{"formula": "NiPt₃Si₄", "sg": "P2₁/m, monoclinic", "xc": "r2SCAN", "ratio of the second-largest to the largest principal plasma energy": 0.97, "flat-surface solar absorptance [%]": 50, "light transmittance τ_v of a layer of thickness 10 nm under daylight illumination [%]": 29, "quasi-static Q_LSPR (−ε_1/ε_2) at 300 nm": 0.00, "reflectivity R(λ = 300 nm) [%]": 42, "ΔR between polarizations at 300 nm [points]": 5}
{"formula": "PtGe₂O₆", "sg": "P3̄1m, trigonal", "xc": "HSE06", "theoretical E_gap [eV]": 2.6}